{"compound": "Sc2YAlO6", "space_group": "R-3", "method": "PET-MAD-S 1.6+D3(BJ) (machine-learned potential)", "bulk modulus [GPa]": 161}
{"compound": "Ge5SSe3Te", "space_group": "R3m", "method": "PET-OMAD-S (machine-learned potential)", "bulk modulus [GPa]": 44}